DFT results

According to M08-SO, Na4Li4HfSnO8 (P-1) has a calculated bandgap of 6.46 eV.
According to hybrid DFT (HSE06), Hf4SnS4Se6 (P3m1) (+3% uniaxial strain along [1-100]) has a calculated minimum direct band gap of 1.674 eV.
According to hybrid DFT (HSE06), NiAs-type ScTe (P63/mmc) has a mean density of states in a window of roughly ±0.2 eV centred on EF of 0.473 states/eV per atom.
At the DFT (PBEsol) level, W2MoCo2Si4 (P3m1) shows a formation enthalpy of -0.08 eV per atom.